compound & symmetry & method & remark & result \\
\hline
monoclinic La$_{2}$Si$_{2}$O$_{7}$(001) on cubic Rb$_{2}$Te(111) & - & r²SCAN+rVV10 with HSE06 band edges & - & VBO (film relative to the substrate) -2.30 eV; CBO (film relative to the substrate) 2.12 eV \\
monoclinic Ca$_{3}$Al$_{2}$As$_{4}$ & C2/c, #15 & HSE06 & - & hole Fermi surface complexity factor (HSE06) 1.2; minimum effective mass of holes over all directions at the HSE06 level 0.16 m_0; maximum effective mass of holes over all directions with the HSE06 hybrid functional 0.72 m_0; smallest HSE06 direct gap between the top two valence bands near the band edge 0.40 eV; assured hole Fermi surface complexity factor (HSE06) 1.2; assured HSE06 hole DOS effective mass 0.37 m_0 \\
fcc Al(100)/β′-TaRu(101) interface, lattice match 3 & - & r²SCAN+rVV10 & - & work of separation W$_{sep}$ 3.59 J/m²; shortest interfacial contact distance 2.44 Å; work function difference (film minus the substrate) -0.239 eV \\
Fm-3m NbN(100) on Cmce BaSiN2(010) & - & r²SCAN+rVV10 & - & shortest interfacial contact distance 2.88 Å; interface dipole 1.43 eV \\
tetragonal TiAl$_{3}$(112)/cubic Gd$_{2}$O$_{3}$(110) interface & - & r²SCAN+rVV10 & this method failed a lab check: work of separation & work of separation W$_{sep}$ 1.21 J/m² \\
tetragonal Mo$_{3}$B$_{2}$(201)/cubic GeTe(110) interface & - & r²SCAN+rVV10 & this method failed a lab check: work of separation & work of separation W$_{sep}$ 2.29 J/m² \\
tetragonal SnO$_{2}$(100) on tetragonal MgF$_{2}$(110) & - & r²SCAN+rVV10 with HSE06 band edges & - & VBO (film relative to the substrate) 2.06 eV; CBO (film relative to the substrate) -4.72 eV \\
CaHfO3/Ba0.5Ca0.5Sn0.75Ti0.25O3 on SrTiO3(001) & - & a dielectric-dependent hybrid + SOC & - & VBO (first layer relative to the second layer) 0.216 eV; calculated band gap E$_{g}$ of the first layer 6.71 eV; calculated band gap E$_{g}$ of the second layer 5.26 eV \\
P-6m2 MoP(0001) on P42/mnm MoO2(101) & - & r²SCAN+rVV10 & - & work of separation W$_{sep}$ 4.14 J/m²; shortest interfacial contact distance 1.97 Å \\
film of monoclinic CuAl(11$\bar{2}$) on SiO$_{2}$(100) [I$\bar{4}$2d] & - & r²SCAN+rVV10 with HSE06 band edges & this method failed a lab check: a barrier's change between two metals on one substrate & Φ$_{Bn}$ 3.06 eV; Φ$_{Bp}$ 4.77 eV \\
BeO on top of 4H-SiC & - & dielectric-dependent PBE0 & a learned potential made the glass & calculated forbidden gap width of the dielectric 8.33 eV \\
WSe2 on PtSe2 & - & HSE06 with r²SCAN's spin-orbit shift & - & calculated band gap E$_{g}$ of the bottom layer 1.74 eV; calculated band gap E$_{g}$ of the top layer 1.72 eV \\
InAs(100)–Gd$_{3}$Si$_{5}$ interface & - & r2SCAN & - & interfacial energy -0.00717 J/m² \\
L12 NbRh$_{3}$(110)/hexagonal BN(0001) interface & - & r²SCAN+rVV10 & - & shortest interfacial contact distance 2.32 Å; interface dipole 1.03 eV \\
LaSi on SiGe(110) & - & r2SCAN & - & interfacial energy 0.164 J/m² \\
cubic FeCo(110)/rhombohedral RbLuS$_{2}$(10$\bar{1}$4) interface & - & r²SCAN+rVV10 & this method failed a lab check: work of separation & work of separation W$_{sep}$ 1.31 J/m² \\